Simulation summary

At the r2SCAN+U level, rhombohedral Re2VLiO6 (space group No. 146) shows an E_form of -1.93 eV atom⁻¹.

According to r2SCAN+U, triclinic VFeCoO5 (space group No. 2) has an E_form of -1.91 eV atom⁻¹.

According to r2SCAN, tetragonal AgSr2LiN2 (space group No. 136) has an E_form of -0.53 eV atom⁻¹.

According to r2SCAN, monoclinic AlNaSi2N4 (space group No. 7) has an E_form of -1.22 eV atom⁻¹.

At the r2SCAN level, orthorhombic VB4 (space group No. 58) shows an E_form of -0.32 eV atom⁻¹.

According to r2SCAN, tetragonal Bi2MnTi4Li (space group No. 140) has an E_form of -0.30 eV atom⁻¹.

According to r2SCAN, tetragonal K2N3Br (space group No. 127) has an E_form of -0.78 eV atom⁻¹.

According to r2SCAN, orthorhombic TaTl3S4 (space group No. 31) has an E_form of -0.77 eV atom⁻¹.

According to r2SCAN, rhombohedral RuCa3LiO6 (space group No. 167) has an E_form of -2.52 eV atom⁻¹.

At the HSEsol level, Cs2AuTaS4 (space group Fddd) shows an E_form of -1.15 eV atom⁻¹.

At the r2SCAN level, tetragonal Rh4SrSi4 (space group No. 137) shows an E_form of -0.83 eV atom⁻¹.

At the r2SCAN level, tetragonal In5CoY (space group No. 123) shows an E_form of -0.31 eV atom⁻¹.

At the r2SCAN level, cubic Mn2VP (space group No. 225) shows an E_form of -0.35 eV atom⁻¹.

When Nd(OH)3 (hexagonal, P63/m) is measured, the formation enthalpy is -1413 kJ/mol (298 K). According to r2SCAN+rVV10, hexagonal Nd(OH)3 (neodymium hydroxide) (space group No. 176) (spin-restricted) has an E_form of -2.11 eV atom⁻¹.

At the r2SCAN level, BaMg5Sb4 (space group P-3m1) shows an E_form of -0.72 eV atom⁻¹.

At the r2SCAN level, rhombohedral Na8O9P2 (space group No. 148) shows an E_form of -2.12 eV atom⁻¹.